Relaxed structures from a DFT study of these cases:
- B on Si's site with added H near the interface of SiO2 on Si(001)
- B on Si's site near the interface of SiO2 on Si(001)

They can include metastable forms and reference structures, such as a clean host or a free molecule. Learned potentials proposed many of the starting structures, and made any amorphous part.

A periodic cell (BH6O86Si165, charge -1), relaxed in r2SCAN:
258
Lattice="12.1738 0 0 0 12.1738 0 -0.3008 0.1299 29.8115" pbc="T T T"
O 0.976 8.329 0.015
O 5.985 6.08 0.117
Si 9.362 11.255 0.129
O 3.821 1.39 0.225
Si 2.472 8.953 0.423
O 10.424 10.102 0.504
Si 2.27 0.925 0.56
Si 5.298 1.924 0.719
Si 11.918 3.914 0.749
Si 4.496 5.558 0.654
Si 7.472 6.626 0.696
Si 11.734 7.684 0.652
Si 7.119 10.571 0.656
Si 9.569 3.294 0.911
O 9.876 0.327 1.008
Si 2.329 10.982 1.706
Si 3.531 7.343 1.845
Si 10.916 9.437 1.948
Si 6.117 0.085 1.953
Si 1.123 2.436 1.966
Si 12.108 5.874 2.001
Si 7.218 8.596 1.963
Si 4.829 3.741 2.086
Si 8.424 4.972 2.056
Si 9.668 1.402 2.233
Si 0.52 10.412 3.197
Si 4.173 11.567 3.178
Si 2.925 3.144 3.334
Si 1.773 6.643 3.28
Si 5.342 8.006 3.271
Si 6.652 4.287 3.43
Si 10.258 5.556 3.411
Si 9.055 9.104 3.366
Si 7.815 0.694 3.455
Si 11.587 1.784 3.467
Si 3.534 1.228 4.598
Si 1.123 8.537 4.58
Si 10.883 3.679 4.721
Si 2.368 4.918 4.743
Si 6.016 6.175 4.679
Si 4.759 9.805 4.651
Si 8.459 10.979 4.707
Si -0.045 12.114 4.748
Si 7.214 2.486 4.81
Si 9.662 7.344 4.788
Si 5.336 1.837 6.037
Si 2.933 9.16 5.994
Si 6.604 10.369 6.032
Si 1.759 0.634 6.065
Si 9.069 3.072 6.109
Si 0.529 4.31 6.077
Si 4.209 5.53 6.056
Si 7.833 6.716 6.107
Si 11.521 7.946 6.07
Si 10.276 11.586 6.097
Si 1.091 2.47 7.436
Si 4.78 3.678 7.399
Si 3.566 7.354 7.395
Si 7.216 8.554 7.426
Si 10.884 9.758 7.435
Si 2.355 10.975 7.397
Si 5.996 12.198 7.395
Si 9.713 1.27 7.466
Si 8.488 4.892 7.481
Si 12.066 6.096 7.459
Si 7.839 0.639 8.742
Si 2.949 3.094 8.746
Si 6.616 4.258 8.763
Si 1.745 6.728 8.757
Si 5.392 7.933 8.777
Si 9.061 9.108 8.788
Si 0.52 10.433 8.775
Si 4.176 11.581 8.757
Si 11.428 2.069 8.91
Si 10.343 5.311 8.917
Si -0.088 0.128 10.105
Si 3.578 1.264 10.096
Si 7.311 2.475 10.132
B 10.897 3.691 10.112
Si 2.298 4.884 10.13
Si 5.974 6.076 10.136
Si 9.656 7.232 10.123
Si 1.109 8.564 10.094
Si 4.787 9.767 10.12
Si 8.454 10.984 10.102
Si 9.275 3.166 11.313
Si 0.356 4.215 11.311
Si 5.432 1.86 11.433
Si 2.943 9.138 11.44
Si 1.748 0.673 11.479
Si 4.132 5.479 11.508
Si 7.816 6.667 11.503
Si 11.467 7.917 11.459
Si 6.619 10.397 11.459
Si 10.274 11.637 11.457
Si 6.003 0.057 12.819
Si 9.692 1.349 12.765
Si 1.145 2.526 12.828
Si 4.807 3.636 12.839
Si -0.045 6.05 12.75
Si 3.528 7.34 12.844
Si 7.191 8.543 12.778
Si 10.833 9.768 12.758
Si 2.332 10.967 12.759
Si 8.488 4.825 12.853
Si 7.849 0.773 14.124
Si 8.991 9.201 14.111
Si 0.5 10.323 14.081
Si 4.143 11.554 14.119
Si 11.498 1.901 14.188
Si 3.023 3.017 14.243
Si 6.608 4.218 14.235
Si 10.354 5.516 14.162
Si 1.718 6.669 14.209
Si 5.374 7.974 14.152
Si 9.724 7.401 15.423
Si 8.375 11.085 15.409
Si -0.1 12.157 15.407
Si 5.997 6.154 15.461
Si 1.048 8.526 15.531
Si 4.776 9.78 15.537
Si 3.574 1.107 15.605
Si 10.924 3.713 15.616
Si 2.504 4.887 15.581
Si 7.157 2.398 15.728
Si 7.95 6.59 16.641
Si 10.282 11.437 16.708
Si 1.772 0.094 16.796
Si 2.828 9.34 16.795
Si 6.444 10.935 16.754
Si 8.895 3.557 16.876
Si 0.684 4.315 16.91
Si 11.254 8.46 16.872
Si 5.532 1.057 16.973
Si 4.318 5.567 16.988
O 8.299 5.068 17.14
O 10.734 9.955 17.249
O 2.313 10.806 17.306
O 0.411 5.767 17.602
H 4.798 4.349 17.71
H 10.036 0.143 17.883
O 7.842 7.62 17.908
O 3.066 8.415 18.148
O 1.278 0.746 18.21
O 1.041 3.336 18.177
O 6.897 10.167 18.155
O 9.236 3.106 18.423
O 11.359 7.844 18.387
Si 4.15 7.297 18.631
Si 11.718 6.344 18.831
Si 7.028 8.685 18.798
Si 1.588 2.087 19.037
O 10.374 5.475 18.992
O 5.534 8.089 18.961
Si 4.614 1.35 19.183
O 3.199 2.191 19.242
Si 9.672 4.152 19.588
O 4.34 12.026 19.8
O 3.721 6.714 20.117
O 5.629 2.137 20.181
O 0.422 6.327 20.172
O 7.83 8.826 20.196
O 0.789 1.982 20.447
O 8.405 4.638 20.442
O 10.761 3.419 20.498
H 2.143 11.009 20.575
O 6.075 5.732 20.794
Si 3.47 11.399 21.041
O 10.594 0.875 21.145
O 8.007 1.482 21.083
H 2.408 7.959 21.071
O 8.715 11.153 21.127
Si 11.541 2.202 21.181
Si 4.703 6.362 21.378
Si 6.551 2.034 21.503
Si 7.269 4.928 21.526
Si 8.122 9.701 21.523
Si 9.112 0.446 21.652
Si 0.546 6.936 21.657
O 4.214 10.112 21.683
O 1.735 8.023 21.758
O 6.719 3.522 22.119
O 11.333 7.651 22.058
O 3.344 0.36 22.196
O 5.054 7.705 22.195
O 4.004 5.245 22.314
O 6.728 9.817 22.322
O 9.202 9.031 22.503
O 5.862 1.075 22.627
O 0.782 5.67 22.638
Si 5.236 9.263 22.587
O 11.781 2.654 22.718
O 7.773 5.838 22.772
Si 4.336 1.138 23.2
O 3.903 2.689 23.168
O 9.969 4.575 23.203
Si 10.395 8.237 23.219
O 9.028 0.53 23.271
Si 3.881 4.238 23.575
Si 11.002 3.512 23.849
Si 8.954 5.651 23.864
O 9.738 7.04 24.102
Si 1.079 5.306 24.175
O 11.283 9.153 24.225
O 4.983 9.431 24.189
O 2.461 4.503 24.287
O 11.301 0.241 24.465
Si 9.849 0.933 24.594
O 4.245 0.452 24.674
O 10.097 2.522 24.748
O -0.089 4.323 24.736
O 5.048 4.519 24.67
O 1.144 6.668 25.026
O 1.698 11.994 24.963
O 4.8 7.056 25.13
O 8.393 5.113 25.273
Si 5.432 8.509 25.45
O 7.059 8.496 25.605
Si 0.223 12.159 25.612
Si 11.177 9.377 25.836
Si 3.09 12.277 25.757
O 9.072 0.443 25.901
Si 4.945 5.622 25.854
O 9.585 9.425 26.1
O -0.244 10.75 26.301
Si 1.122 7.375 26.479
O 2.261 8.524 26.503
O 0.321 1.316 26.573
O 11.865 8.132 26.633
Si 8.069 9.267 26.625
O 2.916 1.395 26.728
O 6.28 5.751 26.743
O 3.312 11.005 26.726
Si 7.75 5.081 26.751
O 3.677 5.247 26.762
O 7.454 10.756 26.812
O 4.817 8.976 26.878
O 7.454 3.561 27.195
Si 8.282 12.095 27.191
Si 3.323 9.481 27.262
Si 1.567 1.925 27.468
O 1.76 3.547 27.622
O 1.388 6.205 27.587
O 7.28 1.043 27.76
Si 2.484 5.006 27.818
O 8.729 5.887 27.763
O 8.165 8.476 28.028
Si 7.29 2.521 28.417
O 9.322 11.716 28.368
Si 8.739 7.16 28.806
O 3.018 9.386 28.849
O 1.285 1.204 28.891
H -0.158 4.282 29.15
H 6.035 10.481 29.221
O 5.897 2.606 29.253
O 3.174 5.166 29.275
O 10.271 7.436 29.329
O 8.568 2.808 29.355

A periodic cell (BH6O86Si165, net moment 1 μB), relaxed in r2SCAN:
258
Lattice="12.1738 0 0 0 12.1738 0 -0.3008 0.1299 29.8115" pbc="T T T"
O 0.975 8.327 0.023
O 5.984 6.078 0.123
Si 9.366 11.255 0.126
O 3.822 1.39 0.236
Si 2.471 8.951 0.417
O 10.422 10.095 0.504
Si 2.27 0.928 0.556
Si 4.492 5.558 0.648
Si 11.731 7.681 0.649
Si 5.302 1.925 0.717
Si 11.916 3.914 0.749
Si 7.473 6.626 0.691
Si 7.121 10.574 0.652
Si 9.566 3.291 0.91
O 9.884 0.318 1.018
Si 2.329 10.982 1.71
Si 3.53 7.342 1.849
Si 10.913 9.436 1.948
Si 6.119 0.084 1.955
Si 1.12 2.438 1.969
Si 12.107 5.872 2.007
Si 7.217 8.597 1.961
Si 4.827 3.742 2.089
Si 8.422 4.972 2.055
Si 9.668 1.399 2.234
Si 0.52 10.411 3.195
Si 4.174 11.567 3.177
Si 2.925 3.143 3.334
Si 1.772 6.643 3.28
Si 5.342 8.007 3.269
Si 6.651 4.287 3.43
Si 10.255 5.555 3.412
Si 9.053 9.102 3.365
Si 7.815 0.692 3.458
Si 11.586 1.785 3.47
Si 3.537 1.228 4.602
Si 1.124 8.538 4.585
Si 10.883 3.679 4.727
Si 2.366 4.917 4.748
Si 6.015 6.175 4.682
Si 4.76 9.805 4.654
Si 8.461 10.979 4.711
Si 7.215 2.485 4.813
Si 9.659 7.344 4.79
Si -0.044 12.114 4.75
Si 5.337 1.839 6.041
Si 2.934 9.162 5.996
Si 6.604 10.369 6.033
Si 1.759 0.633 6.066
Si 9.068 3.073 6.112
Si 0.528 4.312 6.081
Si 4.209 5.529 6.058
Si 7.832 6.716 6.108
Si 11.521 7.946 6.07
Si 10.276 11.587 6.098
Si 1.091 2.468 7.441
Si 4.78 3.677 7.405
Si 3.566 7.355 7.397
Si 7.215 8.556 7.429
Si 10.885 9.758 7.437
Si 2.357 10.976 7.401
Si 5.997 12.199 7.398
Si 9.714 1.27 7.471
Si 8.486 4.894 7.485
Si 12.063 6.098 7.464
Si 7.837 0.641 8.744
Si 2.949 3.092 8.748
Si 6.617 4.26 8.766
Si 1.746 6.728 8.757
Si 5.392 7.933 8.778
Si 9.06 9.11 8.787
Si 0.52 10.435 8.775
Si 4.176 11.584 8.759
Si 11.427 2.071 8.912
Si 10.344 5.311 8.919
Si -0.087 0.129 10.105
Si 3.58 1.264 10.101
Si 7.311 2.476 10.134
B 10.895 3.691 10.114
Si 2.296 4.884 10.129
Si 5.973 6.077 10.136
Si 9.654 7.235 10.121
Si 1.11 8.565 10.093
Si 4.788 9.768 10.119
Si 8.455 10.985 10.101
Si 9.275 3.167 11.313
Si 0.357 4.215 11.311
Si 5.433 1.863 11.435
Si 2.943 9.139 11.44
Si 1.746 0.675 11.479
Si 4.134 5.477 11.507
Si 7.817 6.668 11.503
Si 11.467 7.918 11.456
Si 6.618 10.399 11.458
Si 10.271 11.642 11.455
Si -0.045 6.051 12.744
Si 6.005 0.059 12.819
Si 9.691 1.35 12.765
Si 1.146 2.527 12.827
Si 4.807 3.637 12.84
Si 3.529 7.338 12.838
Si 7.19 8.544 12.772
Si 10.834 9.77 12.75
Si 2.333 10.969 12.757
Si 8.486 4.826 12.85
Si 7.849 0.777 14.125
Si 8.99 9.206 14.107
Si 0.497 10.325 14.08
Si 4.142 11.556 14.118
Si 11.498 1.904 14.187
Si 3.024 3.017 14.245
Si 6.61 4.219 14.235
Si 10.357 5.515 14.161
Si 1.719 6.667 14.208
Si 5.374 7.974 14.152
Si 9.724 7.403 15.411
Si 8.374 11.086 15.405
Si -0.102 12.16 15.403
Si 5.995 6.153 15.458
Si 1.047 8.524 15.522
Si 4.777 9.782 15.531
Si 3.577 1.108 15.605
Si 10.927 3.715 15.616
Si 2.507 4.887 15.58
Si 7.156 2.4 15.729
Si 7.952 6.596 16.642
Si 10.28 11.44 16.707
Si 1.771 0.096 16.795
Si 2.826 9.338 16.795
Si 6.443 10.938 16.755
Si 8.897 3.56 16.878
Si 0.686 4.318 16.915
Si 11.252 8.461 16.872
Si 5.531 1.059 16.978
Si 4.321 5.567 16.991
O 8.303 5.073 17.128
O 10.737 9.957 17.237
O 2.309 10.804 17.296
O 0.412 5.773 17.598
H 4.801 4.341 17.699
H 10.033 0.144 17.882
O 7.847 7.629 17.9
O 3.066 8.41 18.14
O 6.899 10.169 18.149
O 1.275 0.749 18.204
O 1.042 3.337 18.175
O 9.236 3.109 18.42
O 11.353 7.842 18.381
Si 4.152 7.296 18.635
Si 11.72 6.344 18.834
Si 7.03 8.688 18.799
O 5.535 8.091 18.947
Si 1.587 2.086 19.039
O 10.378 5.472 18.987
Si 4.611 1.347 19.191
O 3.198 2.19 19.236
Si 9.674 4.151 19.592
O 4.334 12.021 19.797
O 3.723 6.715 20.116
O 5.629 2.134 20.182
O 0.428 6.337 20.169
O 7.829 8.829 20.194
O 0.789 1.978 20.445
O 8.406 4.641 20.438
O 10.765 3.417 20.494
H 2.139 11.008 20.578
O 6.076 5.731 20.791
Si 3.468 11.395 21.044
O 10.594 0.873 21.142
O 8.008 1.48 21.079
H 2.41 7.978 21.081
O 8.715 11.151 21.127
Si 11.541 2.198 21.183
Si 4.705 6.359 21.38
Si 6.553 2.032 21.505
Si 7.27 4.929 21.525
Si 8.122 9.701 21.526
Si 9.112 0.445 21.652
Si 0.55 6.94 21.658
O 4.213 10.105 21.679
O 1.734 8.032 21.765
O 6.721 3.522 22.116
O 11.331 7.648 22.055
O 3.348 0.357 22.196
O 5.056 7.703 22.195
O 4.004 5.242 22.312
O 6.726 9.818 22.321
O 9.201 9.027 22.502
O 5.864 1.074 22.628
O 0.787 5.672 22.635
Si 5.236 9.26 22.588
O 11.781 2.652 22.719
O 7.774 5.839 22.769
Si 4.338 1.136 23.202
O 3.904 2.687 23.167
O 9.968 4.571 23.2
Si 10.395 8.234 23.218
O 9.027 0.533 23.27
Si 3.881 4.235 23.575
Si 11.002 3.511 23.849
Si 8.955 5.649 23.861
O 9.74 7.037 24.102
Si 1.081 5.306 24.172
O 11.283 9.151 24.224
O 4.982 9.429 24.189
O 2.462 4.502 24.288
O 11.299 0.238 24.466
Si 9.848 0.934 24.594
O 4.246 0.451 24.676
O -0.089 4.325 24.733
O 5.049 4.517 24.67
O 10.098 2.523 24.751
O 1.146 6.668 25.025
O 1.698 11.995 24.964
O 4.799 7.054 25.134
O 8.393 5.111 25.27
Si 5.431 8.508 25.451
O 7.058 8.494 25.608
Si 0.222 12.156 25.611
Si 11.177 9.376 25.834
Si 3.089 12.278 25.758
O 9.067 0.445 25.901
Si 4.946 5.619 25.854
O 9.585 9.424 26.1
O -0.244 10.747 26.302
Si 1.12 7.374 26.475
O 2.259 8.524 26.506
O 0.318 1.313 26.576
O 11.863 8.13 26.633
Si 8.069 9.265 26.623
O 2.915 1.396 26.73
Si 7.75 5.077 26.746
O 6.28 5.746 26.746
O 3.31 11.008 26.731
O 3.679 5.243 26.766
O 7.455 10.754 26.82
O 4.816 8.977 26.88
O 7.459 3.556 27.195
Si 8.282 12.094 27.19
Si 3.322 9.482 27.258
Si 1.564 1.925 27.463
O 1.755 3.547 27.626
O 1.387 6.206 27.588
O 7.278 1.038 27.768
Si 2.482 5.006 27.814
O 8.73 5.88 27.764
O 8.168 8.474 28.03
Si 7.29 2.518 28.414
O 9.325 11.721 28.369
Si 8.739 7.156 28.799
O 1.285 1.209 28.893
O 3.018 9.386 28.851
H -0.154 4.283 29.152
H 6.03 10.484 29.223
O 5.898 2.608 29.257
O 3.167 5.166 29.278
O 10.27 7.428 29.334
O 8.566 2.804 29.359

A periodic cell (BH6O86Si165, charge +1), relaxed in r2SCAN:
258
Lattice="12.1738 0 0 0 12.1738 0 -0.3008 0.1299 29.8115" pbc="T T T"
O 0.973 8.327 0.032
O 5.981 6.078 0.129
Si 9.37 11.257 0.123
O 3.822 1.394 0.248
Si 2.47 8.951 0.411
O 10.419 10.091 0.506
Si 2.269 0.934 0.551
Si 4.488 5.56 0.642
Si 11.728 7.68 0.647
Si 7.122 10.578 0.648
Si 5.305 1.929 0.715
Si 11.913 3.918 0.749
Si 7.472 6.628 0.687
Si 9.562 3.292 0.91
O 9.891 0.312 1.028
Si 2.328 10.985 1.717
Si 3.529 7.344 1.856
Si 6.12 0.084 1.958
Si 1.115 2.442 1.974
Si 12.105 5.873 2.016
Si 7.215 8.6 1.961
Si 10.908 9.437 1.95
Si 4.824 3.746 2.094
Si 8.42 4.973 2.057
Si 9.667 1.398 2.235
Si 0.519 10.409 3.195
Si 4.175 11.568 3.177
Si 2.924 3.143 3.336
Si 1.771 6.644 3.282
Si 5.341 8.008 3.269
Si 6.65 4.287 3.432
Si 10.251 5.555 3.415
Si 9.049 9.101 3.366
Si 7.813 0.691 3.461
Si 11.583 1.788 3.473
Si 3.538 1.227 4.608
Si 1.123 8.54 4.593
Si 10.88 3.68 4.736
Si 6.011 6.174 4.688
Si 4.759 9.806 4.659
Si 8.46 10.978 4.717
Si 7.214 2.484 4.817
Si 2.361 4.915 4.754
Si 9.655 7.344 4.795
Si -0.046 12.114 4.753
Si 5.336 1.84 6.046
Si 2.934 9.164 5.999
Si 6.603 10.369 6.035
Si 1.756 0.632 6.068
Si 9.066 3.073 6.118
Si 0.525 4.312 6.087
Si 4.206 5.527 6.061
Si 7.829 6.716 6.111
Si 11.517 7.945 6.072
Si 10.274 11.587 6.101
Si 1.089 2.465 7.447
Si 4.777 3.676 7.412
Si 3.563 7.354 7.401
Si 7.211 8.556 7.434
Si 10.884 9.758 7.441
Si 2.357 10.976 7.407
Si 5.996 12.199 7.403
Si 9.711 1.269 7.478
Si 8.482 4.894 7.491
Si 12.059 6.099 7.471
Si 7.834 0.64 8.749
Si 2.946 3.089 8.753
Si 6.615 4.26 8.771
Si 1.744 6.728 8.759
Si 5.389 7.931 8.781
Si 9.057 9.11 8.789
Si 0.516 10.436 8.778
Si 4.173 11.586 8.763
Si 11.423 2.071 8.917
Si 10.342 5.31 8.924
Si -0.088 0.128 10.108
Si 3.578 1.263 10.108
Si 7.308 2.476 10.139
B 10.89 3.69 10.118
Si 2.291 4.881 10.13
Si 5.969 6.076 10.139
Si 9.648 7.236 10.121
Si 1.108 8.565 10.093
Si 4.785 9.768 10.121
Si 8.453 10.985 10.104
Si 9.273 3.166 11.315
Si 0.355 4.213 11.313
Si 5.431 1.864 11.44
Si 2.939 9.139 11.443
Si 1.741 0.676 11.482
Si 4.132 5.474 11.508
Si 7.815 6.668 11.505
Si 11.464 7.917 11.456
Si 6.614 10.401 11.46
Si 10.266 11.644 11.456
Si -0.047 6.052 12.741
Si 10.832 9.771 12.746
Si 6.003 0.06 12.821
Si 9.688 1.35 12.767
Si 1.145 2.526 12.831
Si 4.803 3.637 12.843
Si 8.482 4.825 12.85
Si 3.527 7.335 12.835
Si 7.185 8.544 12.77
Si 2.33 10.97 12.759
Si 7.846 0.778 14.127
Si 8.986 9.209 14.107
Si 0.49 10.326 14.084
Si 4.138 11.557 14.12
Si 11.495 1.905 14.188
Si 3.021 3.015 14.249
Si 6.61 4.219 14.238
Si 10.357 5.513 14.164
Si 1.717 6.664 14.211
Si 5.371 7.973 14.155
Si 9.723 7.404 15.402
Si 8.37 11.086 15.405
Si -0.106 12.162 15.405
Si 5.991 6.152 15.457
Si 1.043 8.523 15.516
Si 4.773 9.783 15.528
Si 3.577 1.107 15.608
Si 10.926 3.715 15.618
Si 2.507 4.887 15.582
Si 7.151 2.399 15.732
Si 7.951 6.599 16.646
Si 10.275 11.443 16.711
Si 1.768 0.098 16.799
Si 2.822 9.336 16.8
Si 6.438 10.941 16.759
Si 8.894 3.56 16.881
Si 0.685 4.321 16.921
Si 11.247 8.46 16.879
Si 5.528 1.062 16.985
Si 4.322 5.565 16.997
O 8.3 5.075 17.116
O 10.736 9.958 17.23
O 2.304 10.802 17.291
O 0.409 5.777 17.595
H 4.802 4.332 17.691
H 10.027 0.144 17.887
O 7.849 7.635 17.898
O 3.064 8.404 18.136
O 6.898 10.171 18.147
O 1.274 0.751 18.204
O 1.04 3.337 18.175
O 9.228 3.11 18.421
O 11.346 7.84 18.381
Si 4.152 7.295 18.642
Si 11.714 6.34 18.837
Si 7.03 8.691 18.803
O 5.536 8.092 18.937
Si 1.585 2.088 19.044
O 10.373 5.466 18.974
Si 4.607 1.35 19.202
O 3.197 2.195 19.231
Si 9.671 4.151 19.596
O 4.327 12.023 19.795
O 3.725 6.715 20.119
O 5.628 2.137 20.185
O 0.42 6.33 20.171
O 7.828 8.832 20.195
O 0.788 1.979 20.448
O 8.405 4.645 20.438
O 10.768 3.417 20.488
H 2.136 11.012 20.582
O 6.076 5.735 20.791
Si 3.465 11.397 21.049
O 10.591 0.875 21.14
O 8.007 1.485 21.078
H 2.413 7.965 21.087
O 8.71 11.155 21.124
Si 11.539 2.199 21.186
Si 4.706 6.36 21.387
Si 6.554 2.036 21.51
Si 7.269 4.933 21.527
Si 8.122 9.705 21.529
Si 9.11 0.448 21.652
Si 0.545 6.937 21.662
O 4.214 10.109 21.679
O 1.727 8.032 21.758
O 6.72 3.527 22.117
O 11.328 7.644 22.058
O 3.349 0.362 22.198
O 5.053 7.706 22.197
O 4.006 5.242 22.317
O 6.726 9.817 22.323
O 9.204 9.033 22.501
O 5.865 1.077 22.631
O 0.789 5.668 22.635
Si 5.235 9.264 22.591
O 11.777 2.655 22.719
O 7.774 5.844 22.769
Si 4.339 1.139 23.206
O 3.904 2.689 23.172
O 9.97 4.579 23.2
Si 10.395 8.238 23.22
O 9.024 0.534 23.27
Si 3.881 4.237 23.581
Si 11 3.515 23.851
Si 8.955 5.655 23.861
O 9.736 7.044 24.106
Si 1.08 5.306 24.174
O 11.284 9.154 24.225
O 4.981 9.432 24.192
O 2.464 4.506 24.295
O 11.295 0.242 24.468
Si 9.844 0.939 24.593
O 4.246 0.453 24.679
O -0.089 4.325 24.736
O 5.05 4.518 24.676
O 10.093 2.527 24.75
O 1.141 6.67 25.025
O 1.696 12.001 24.965
O 4.8 7.056 25.138
O 8.392 5.114 25.269
Si 5.431 8.511 25.452
O 7.058 8.497 25.611
Si 0.22 12.16 25.611
Si 11.178 9.38 25.834
Si 3.088 12.282 25.758
O 9.063 0.451 25.901
Si 4.947 5.621 25.857
O 9.585 9.43 26.103
O -0.244 10.752 26.304
Si 1.116 7.378 26.474
O 2.257 8.527 26.508
O 0.315 1.317 26.578
O 11.861 8.135 26.637
Si 8.07 9.268 26.622
O 2.914 1.401 26.733
Si 7.75 5.077 26.743
O 3.306 11.014 26.736
O 3.682 5.247 26.774
O 6.281 5.746 26.753
O 7.455 10.754 26.829
O 4.816 8.981 26.882
O 7.461 3.555 27.195
Si 8.282 12.096 27.189
Si 3.32 9.486 27.255
Si 1.562 1.931 27.458
O 1.751 3.552 27.629
O 1.386 6.212 27.591
O 7.276 1.035 27.776
Si 2.478 5.011 27.811
O 8.731 5.876 27.767
O 8.17 8.476 28.031
Si 7.291 2.518 28.411
O 9.328 11.728 28.371
Si 8.738 7.155 28.792
O 1.284 1.219 28.895
O 3.016 9.387 28.852
H -0.148 4.286 29.155
H 6.025 10.488 29.224
O 5.9 2.613 29.26
O 3.159 5.17 29.283
O 10.267 7.423 29.34
O 8.563 2.803 29.364
